Calculated properties

YSc2InN4 (Pmm2), (010)-plane biaxial strain: +2%, cell clamped out of plane | r²SCAN | energy relative to the unstrained cell 12.79 meV/atom | mean in-plane stress, positive in tension 8.019 GPa
CdI2-type SnSe2, uniaxially strained by +3% along [11-20] | r²SCAN+rVV10 | energy relative to the unstrained cell 6.703 meV/atom | uniaxial stress, positive in tension 2.647 GPa
Cs2Li4Br5Cl (I-42m), +3.6% shear strain between [100] and [001] | r²SCAN | energy relative to the unstrained cell 1.552 meV/atom | shear stress 0.474 GPa
Al2CS (P-4m2), shear strain of +4.5% between the [001] and [110] directions | MS2 | energy relative to the unstrained cell 8.509 meV/atom | shear stress 4.037 GPa
GaAl4N5 (Imm2), +1% uniaxial strain along [100] | PET-OMAD-S (machine-learned potential) | energy relative to the unstrained cell 0.903 meV/atom | uniaxial stress, positive in tension 2.759 GPa
θ-Al2O3, +2.4% uniaxial deformation along [100], cell otherwise fixed | r²SCAN | energy relative to the unstrained cell 4.577 meV/atom | uniaxial stress, positive in tension 6.945 GPa
Li5PS (P4/mmm), +1.6% uniaxial deformation along [001], cell otherwise fixed | vdW-DF-cx | energy relative to the unstrained cell 0.635 meV/atom | uniaxial stress, positive in tension 1.114 GPa
alpha-SnS (Pnma), +1% biaxial strain in the (100) plane | GGA-PBEsol (remark: doubtful: it relaxed to a cell whose proportions differ from the given one's by over 8%) | energy relative to the unstrained cell 1.255 meV/atom | mean in-plane stress, positive in tension 0.845 GPa
CrMn2Ga (Fm-3m), +1.2% (001) biaxial strain | PET-OMat-S (machine-learned potential) | energy relative to the unstrained cell 2.252 meV/atom | mean in-plane stress, positive in tension 2.542 GPa
sphalerite (ZnS), uniaxially strained by +2% along [110] | Stillinger-Weber (force field) | energy relative to the unstrained cell 1.461 meV/atom | uniaxial stress, positive in tension 1.272 GPa
CaIn2PbBr6 (R3), uniaxially strained by +1.5% along [0001] | SevenNet-0 (machine-learned potential) | energy relative to the unstrained cell 0.226 meV/atom | uniaxial stress, positive in tension 0.103 GPa
Sr2OPo (P4/nmm), shear strain of +1.5% between the [001] and [110] directions | r²SCAN | energy relative to the unstrained cell 0.310 meV/atom | shear stress 0.235 GPa
AuGaTe2 (I-42d), uniaxially strained by +3.6% along [110] | HSE | energy relative to the unstrained cell 6.536 meV/atom | uniaxial stress, positive in tension 1.926 GPa
chalcostibite CuSbS2 (Pnma), +3.6% uniaxial strain along [100] | r²SCAN+D3(BJ) | energy relative to the unstrained cell 8.229 meV/atom | uniaxial stress, positive in tension 3.534 GPa
KAgC2 (P4/mmm), -1.5% (110) biaxial strain | PET-OMat-S (machine-learned potential) | energy relative to the unstrained cell 5.665 meV/atom | mean in-plane stress, positive in tension -2.551 GPa
TiAs2S6 (R3), +0.75% (0001) biaxial strain | rVV10 | energy relative to the unstrained cell 0.624 meV/atom | mean in-plane stress, positive in tension 0.542 GPa
MgCd3Te4 (P3m1), -1% uniaxial strain along [1-100] | MACE-MPA-0 (machine-learned potential) | energy relative to the unstrained cell 0.362 meV/atom | uniaxial stress, positive in tension -0.315 GPa
MoSi2-type Au2Al, +2% (110) biaxial strain | r²SCAN+SOC (remark: doubtful) | energy relative to the unstrained cell 6.804 meV/atom
NiAl3 (C2/m), uniaxially strained by +1% along [100] | PET-OMAD-S (machine-learned potential) | energy relative to the unstrained cell 0.224 meV/atom | uniaxial stress, positive in tension 0.494 GPa
SnSiO4 (Cmmm), -4.5% biaxial strain in the (001) plane, other dimensions held | LDA | energy relative to the unstrained cell 78.13 meV/atom | mean in-plane stress, positive in tension -31.66 GPa
scheelite HfGeO4, -1.2% (001) biaxial strain | GGA-PBEsol | energy relative to the unstrained cell 4.578 meV/atom | mean in-plane stress, positive in tension -6.015 GPa
In4BiSb3 (P-43m), uniaxially strained by +2.4% along [001] | optB88-vdW | energy relative to the unstrained cell 1.840 meV/atom | uniaxial stress, positive in tension 0.704 GPa
GaAl2As3 (P3m1), +2% (10-10) biaxial strain | r²SCAN | energy relative to the unstrained cell 8.638 meV/atom | mean in-plane stress, positive in tension 2.988 GPa
GaB2N2P (I-4m2), -1% biaxial strain in the (110) plane | GGA-PBEsol | energy relative to the unstrained cell 2.649 meV/atom | mean in-plane stress, positive in tension -4.428 GPa